DFT results

adsorbate-free Co (0001) facet, surface Co atom (bonded to 9 Co, and to N of the adsorbate; level with the adsorbate-free surface's top heavy atom; one of 2 alike) beside reacted NF3 (split into N (on Co) and 3 × F (on Co)), θ = 1.19 nm⁻² by RPBE ΔSCF on r²SCAN+rVV10 geometries (remark: its lab check passed, but had no case like this; other products may be lower; about the mean of a spin-split line) -> XPS chemical shift of Co 2p3/2 from the substrate component 0.18 eV
CoSi2(111) without adsorbates, its outer trilayer consisting of one Co plane between two Si planes, surface Co atom (bonded to H and 7 Si; 0.6 Å below the adsorbate-free surface's top heavy atom) beside reacted H2S (split into SH (on Co and Si) and H (on Co)), θ = 0.91 nm⁻² by PBEsol ΔSCF on r²SCAN+rVV10 geometries (remark: its lab check passed, but had no case like this; other products may be lower) -> XPS chemical shift of Co 2p3/2 from the substrate component -0.01 eV